Simulation summary

When CrPd5Au2 (space group I4/mmm) is calculated with r2SCAN meta-GGA, the interband ε2 at 3 eV is 12 and the interband ε2 at 5 eV is 6.1. When SrLaAuZn (space group F-43m) is calculated with r2SCAN meta-GGA, the interband ε2 at 3 eV is 3.9 and the interband ε2 at 5 eV is 5.5. We ran r2SCAN meta-GGA on Hf2Rh6B (space group Fm-3m) and found that its interband ε2 at 0.5 eV is 36, its interband ε2 at 0.75 eV is 38, its interband ε2 at 1 eV is 31, its interband ε2 at 1.25 eV is 17, its interband ε2 at 1.5 eV is 13 and its interband ε2 at 2 eV is 20. When CaSc2MgAu4 (space group R-3m) is calculated with r2SCAN meta-GGA, the interband ε2 at 3 eV is 8.4 and the interband ε2 at 5 eV is 7.1. When HfMoSn4 (space group I4/mcm) is calculated with r2SCAN meta-GGA, the interband ε2 at 3 eV is 18 and the interband ε2 at 5 eV is 13. When HfAgZn11 (space group C2/m) is calculated with r2SCAN meta-GGA, the interband ε2 at 0.5 eV is 74, the interband ε2 at 0.75 eV is 61, the interband ε2 at 1 eV is 43, the interband ε2 at 1.25 eV is 29, the interband ε2 at 1.5 eV is 25 and the interband ε2 at 2 eV is 27. We ran r2SCAN meta-GGA on PtCu5Au6 (space group Immm) and found that its interband ε2 at 0.5 eV is 78, its interband ε2 at 0.75 eV is 32, its interband ε2 at 1 eV is 14, its interband ε2 at 1.25 eV is 10, its interband ε2 at 1.5 eV is 11 and its interband ε2 at 2 eV is 11. When Ti4Mn3Rh (space group Pmmm) is calculated with r2SCAN meta-GGA, the interband ε2 at 3 eV is 23 and the interband ε2 at 5 eV is 12. When Ni8In2P (space group P4/mmm) is calculated with r2SCAN meta-GGA, the interband ε2 at 0.5 eV is 70, the interband ε2 at 0.75 eV is 80, the interband ε2 at 1 eV is 66, the interband ε2 at 1.25 eV is 46, the interband ε2 at 1.5 eV is 32 and the interband ε2 at 2 eV is 17. When Hf3Rh4Al (space group P4/mmm) is calculated with r2SCAN meta-GGA, the interband ε2 at 0.5 eV is 46, the interband ε2 at 0.75 eV is 36, the interband ε2 at 1 eV is 24, the interband ε2 at 1.25 eV is 20, the interband ε2 at 1.5 eV is 14 and the interband ε2 at 2 eV is 9.1. We ran r2SCAN meta-GGA on Y2Ru2Ga2C (space group C2/m) and found that its interband ε2 at 0.5 eV is 32, its interband ε2 at 0.75 eV is 27, its interband ε2 at 1 eV is 22, its interband ε2 at 1.25 eV is 18, its interband ε2 at 1.5 eV is 20 and its interband ε2 at 2 eV is 20. When DyCuSb2 (space group P4/nmm) is calculated with r2SCAN meta-GGA, the interband ε2 at 0.5 eV is 21, the interband ε2 at 0.75 eV is 19, the interband ε2 at 1 eV is 17, the interband ε2 at 1.25 eV is 15, the interband ε2 at 1.5 eV is 16 and the interband ε2 at 2 eV is 16. We ran r2SCAN meta-GGA on Sc6GeP2Te3 (space group C2/m) and found that its interband ε2 at 0.5 eV is 4.4, its interband ε2 at 0.75 eV is 2.7, its interband ε2 at 1 eV is 4.6, its interband ε2 at 1.25 eV is 7.1, its interband ε2 at 1.5 eV is 11 and its interband ε2 at 2 eV is 12. When Sc4AgAuGa2 (space group R-3m) is calculated with r2SCAN meta-GGA, the interband ε2 at 3 eV is 11 and the interband ε2 at 5 eV is 8.0. When Pd3Pb2As (space group Cmc21) is calculated with r2SCAN meta-GGA, the interband ε2 at 0.5 eV is 77, the interband ε2 at 0.75 eV is 74, the interband ε2 at 1 eV is 58, the interband ε2 at 1.25 eV is 41, the interband ε2 at 1.5 eV is 31 and the interband ε2 at 2 eV is 20. We ran r2SCAN meta-GGA on La2Ni4In3 (space group Cmce) and found that its interband ε2 at 0.5 eV is 79, its interband ε2 at 0.75 eV is 45, its interband ε2 at 1 eV is 30, its interband ε2 at 1.25 eV is 24, its interband ε2 at 1.5 eV is 20 and its interband ε2 at 2 eV is 17. We ran r2SCAN meta-GGA on Sc3Ni2Ge4 (space group C2/m) and found that its interband ε2 at 3 eV is 15 and its interband ε2 at 5 eV is 11. When Hf2MnIr (space group Fm-3m) is calculated with r2SCAN meta-GGA, the interband ε2 at 0.5 eV is 33, the interband ε2 at 0.75 eV is 22, the interband ε2 at 1 eV is 21, the interband ε2 at 1.25 eV is 23, the interband ε2 at 1.5 eV is 25 and the interband ε2 at 2 eV is 20. We ran r2SCAN meta-GGA on Sc4HfIn5 (space group P4/mmm) and found that its interband ε2 at 0.5 eV is 43, its interband ε2 at 0.75 eV is 29, its interband ε2 at 1 eV is 24, its interband ε2 at 1.25 eV is 17, its interband ε2 at 1.5 eV is 14 and its interband ε2 at 2 eV is 17. We ran r2SCAN meta-GGA on Y2Mg6Zr (space group P6/mmm) and found that its interband ε2 at 3 eV is 7.0 and its interband ε2 at 5 eV is 6.7. We ran r2SCAN meta-GGA on Y2Rh3PdGe4 (space group P-4m2) and found that its interband ε2 at 3 eV is 8.7 and its interband ε2 at 5 eV is 7.2. When MgVRh2 (space group Fm-3m) is calculated with r2SCAN meta-GGA, the interband ε2 at 3 eV is 20 and the interband ε2 at 5 eV is 7.7. We ran r²SCAN+rVV10 on KAgZrTeSe2 (space group P21/m) and found that its interband ε2 at 3 eV is 8.1 and its interband ε2 at 5 eV is 7.3. We ran r2SCAN meta-GGA on Ni7AlSb2P2 (space group I4/mmm) and found that its interband ε2 at 0.5 eV is 65, its interband ε2 at 0.75 eV is 57, its interband ε2 at 1 eV is 44, its interband ε2 at 1.25 eV is 47, its interband ε2 at 1.5 eV is 39 and its interband ε2 at 2 eV is 19.